Compound; Space group; System; experiment; Theory; Remark; Result
NaAg3SiSe4; P-43m; -; -; HISS; -; computed smallest direct gap 1.941 eV
zincblende GaN; F-43m; (110) in-plane biaxial strain of +1.2%; unstrained GaN (zincblende, F-43m): band gap = 3.3 eV (0 K, direct); HSE06; -; computed energy gap 2.83 eV
YAgSeS; Cm; -; -; r2SCAN; -; E_f -1.50 eV per atom
Sr2CdAsSb; Cmc2_1; -; -; HSE06; -; volume 31.6 Å3/atom
CaCuAl; P-62m; -; -; r2SCAN+SOC; -; E_f -0.25 eV per atom
ordered Ta2Mo0.5W0.5; Cmmm; -; -; PBEsol; -; bulk modulus B0 234 GPa
PdPt2Bi2; R-3m; (0001) in-plane biaxial strain of -1%; -; SevenNet-0 (machine-learned potential); without LO-TO splitting; ω_max(Γ) 132 cm⁻¹
GaSeF; C2/m; -; -; rVV10; without LO-TO splitting; ω_max(Γ) 503 cm⁻¹
TiNbAl; P63/mmc; -; -; SCAN+rVV10; -; near-Fermi-level density of states (DOS, window half-width ≈ 0.2 eV) 0.426 states/eV per atom
AgBiOTe; P4/nmm; -; -; PBEsol; -; "c44 35.13 GPa; Voigt-Reuss-Hill Poisson ratio ν_VRH 0.301; longitudinal sound speed in the polycrystalline material 3.623 km/s; transverse sound velocity vt of the polycrystalline aggregate 1.934 km/s; θD from the mean sound velocity 234.9 K; near-Fermi-level density of states (DOS, window half-width ≈ 0.2 eV) 0.062 states/eV per atom"
ordered AgInTe1.5Se0.5; C2; -; -; r2SCAN; -; E_f -0.41 eV per atom
ordered In0.5Al2.5N2P; R3; -; -; HSE12; -; computed energy gap 2.52 eV
InGaTe3; Cmc2_1; -; -; rVV10; doubtful: the gap is so narrow that the bands may be crossed or inverted; computed energy gap 0.04 eV
RuRh4Ga5; P4/mmm; -; -; r2SCAN+rVV10; -; volume 13.4 Å3/atom
CaSr2Sb2; P-3m1; -; -; r2SCAN0; -; volume 36.8 Å3/atom
Ba2YO3F; P4/nmm; -; -; HSE06; -; "computed smallest direct gap 4.941 eV; hole effective mass mh* harmonically averaged over directions 1.141 m0"
MgCd2HgS4; P3m1; -; -; r2SCAN; doubtful: two programs disagree under PBEsol; lattice contribution to the c-axis thermal conductivity at 300 K 1.503 W m-1 K-1
beta-MoB; -; (001) in-plane biaxial strain of -1.6%; -; HSE06; -; minimum optical phonon frequency ω_min at the Γ point (imaginary modes negative) 226.8 cm⁻¹
CsNaTeBr4Cl2; C2; -; -; HSE06; -; volume 40.7 Å3/atom
L12 NbRu3; -; -; -; HISS; -; "near-Fermi-level density of states (DOS, window half-width ≈ 0.2 eV) 0.856 states/eV per atom; mean Fermi speed 6.237 10⁵ m/s"
ordered AgIn0.5Al0.5Se0.5S1.5; P1; -; -; HSE06; -; computed energy gap 2.08 eV
ordered Mg0.2Cd0.4Hg0.4Te; I-4m2; -; -; AM05; -; E_f -0.39 eV per atom
Be2Al2Si2P5N; P1; -; -; r2SCAN; -; εs 11.4
BaZn2GaGe; I-4m2; -; -; PBEsol; -; E_f -0.36 eV per atom
LiCuHgSiS4; I-4; -; -; HSE06; -; computed energy gap 2.17 eV
Au2NiAg3In2; C222; -; -; PBEsol+DMFT; -; "highest long-lived on-site d-electron moment in the paramagnetic (PM) phase 0.178 μB; largest instantaneous d-shell moment m_inst 0.976 μB; quasiparticle mass enhancement 1.361"
Sr2SbSnP; P2_1/m; using the Sr2SbSnAs cell parameters; -; GW (G₀W₀@r2SCAN); -; computed smallest direct gap 1.354 eV
ordered Sc3Ta0.5Nb0.5O; Fm-3m; -; -; SevenNet-0 (machine-learned potential); -; volume 17.9 Å3/atom
RbIrTe2; P6_3/mmc; -; -; MACE-MPA-0+D3(BJ) (machine-learned potential); -; minimum optical phonon frequency ω_min at the Γ point (imaginary modes negative) 25.21 cm⁻¹
BSi2As; I-42d; -; -; LDA; without LO-TO splitting; ω_max(Γ) 753 cm⁻¹
RhSn2; I4/mcm; (001) in-plane biaxial strain of +1%; -; PBEsol; -; "near-Fermi-level density of states (DOS, window half-width ≈ 0.2 eV) 0.397 states/eV per atom; strain-induced change in total energy 2.744 meV/atom; mean in-plane stress (negative in compression) 2.368 GPa"
KAg2PSe4; I-42m; -; -; SevenNet-l3i5 (machine-learned potential); -; "G_VRH 7.90 GPa; Young's modulus (Voigt–Reuss–Hill average) 21.58 GPa; c11 45.29 GPa; c12 32.57 GPa; c13 22.79 GPa; c33 23.65 GPa"